Calculated properties

At the PBE+D3(BJ) level, a 2D slab of ZrSnSe2Te2 in Pm (1-layer-thick film) shows an avg. NN distance rNN of 2.756 Å, a separation of the outermost nuclei along the surface normal of 3.461 Å, a lattice constant a of 3.842 Å and a lattice constant b of 6.956 Å.

At the PBE level, a (100)-oriented surface of C11b Cr2Al in I4/mmm (t_film = 8.9 Å) (remark: doubtful) shows an avg. NN distance rNN of 2.355 Å, a film thickness measured between the outermost atomic centers of 7.799 Å and a shortest interatomic distance d_min of 2.186 Å.

According to LDA, a (010)-oriented surface of K2PtS2 in Immm (t_film = 13.7 Å) has an avg. NN distance rNN of 2.614 Å, a film thickness measured between the outermost atomic centers of 12.91 Å and a shortest interatomic distance d_min of 2.341 Å.

At the PBE level, a (100)-oriented surface of VCoAg in Imm2 (t_film = 7.4 Å) (remark: doubtful) shows an avg. NN distance rNN of 2.389 Å, a film thickness measured between the outermost atomic centers of 6.627 Å and a shortest interatomic distance d_min of 2.179 Å.

At the PBEsol level, the (010) surface of WPtNi in Imm2 (3.8 Å film) shows an avg. NN distance rNN of 2.515 Å, a film thickness measured between the outermost atomic centers of 2.702 Å and a shortest interatomic distance d_min of 2.503 Å.

According to r²SCAN, a (10-10)-oriented surface of PbCdSSe in P63mc (t_film = 10.7 Å) has an avg. NN distance rNN of 2.657 Å, a film thickness measured between the outermost atomic centers of 11.81 Å and a shortest interatomic distance d_min of 2.518 Å.

According to PBE, the (110) surface of zinc-blende CuCl in F-43m (9.6 Å film) (remark: doubtful: the cells may differ in a second way, such as a distortion that only some of them made, so their differences needn't come from the stated change) has an avg. NN distance rNN of 2.283 Å, a film thickness measured between the outermost atomic centers of 8.082 Å and a shortest interatomic distance d_min of 2.244 Å.

At the PBEsol level, the (11-20) surface of TaNbCN in R-3m (7.8 Å film) shows an avg. NN distance rNN of 2.102 Å, a film thickness measured between the outermost atomic centers of 6.352 Å and a shortest interatomic distance d_min of 2.072 Å.

At the PBE+D3(BJ) level, a 2D slab of BiSbTe3 in R3m (3L) shows an avg. NN distance rNN of 3.053 Å, a separation of the outermost nuclei along the surface normal of 27.65 Å and a mean layer spacing of 10.10 Å.

According to PBE+D3(BJ), a 2D slab of Janus PtSSe (5L) has an avg. NN distance rNN of 2.451 Å, a separation of the outermost nuclei along the surface normal of 21.55 Å and a mean layer spacing of 4.753 Å.

According to PBE, a film with its surfaces parallel to the (10-10) planes of MgCd2Zn3O6 (film thickness ca. 10 Å, Miller–Bravais indices {11-20} in the hexagonal parent, Hg substitution at the outermost Cd positions) has an avg. NN distance rNN of 1.973 Å, a separation of the outermost nuclei along the surface normal of 8.633 Å and a first-neighbor distance from a substitutional site to the film's host atoms of 2.054 Å.

According to PBE, a (100)-oriented surface of ordered PdGe0.5Si0.5 in Pmn21 (t_film = 5.2 Å) has an avg. NN distance rNN of 2.438 Å, a film thickness measured between the outermost atomic centers of 3.338 Å and a shortest interatomic distance d_min of 2.394 Å.

According to PBE, a (001)-oriented surface of rocksalt NbC (t_film = 13.4 Å) has an avg. NN distance rNN of 2.184 Å, a film thickness measured between the outermost atomic centers of 11.31 Å and a shortest interatomic distance d_min of 2.075 Å.

According to PBEsol, a (10-10)-oriented surface of LuY in R-3m (t_film = 6.0 Å) has an avg. NN distance rNN of 3.238 Å, a film thickness measured between the outermost atomic centers of 5.824 Å and a shortest interatomic distance d_min of 3.140 Å.

At the PBEsol level, the (11-20) surface of CuCrS2 in R3m (3.5 Å film) shows an avg. NN distance rNN of 2.213 Å, a film thickness measured between the outermost atomic centers of 2.140 Å and a shortest interatomic distance d_min of 2.199 Å.

At the PBEsol level, a (11-20)-oriented surface of CuTiO2 in R-3m (t_film = 4.4 Å) shows an avg. NN distance rNN of 1.874 Å, a film thickness measured between the outermost atomic centers of 2.849 Å and a shortest interatomic distance d_min of 1.791 Å.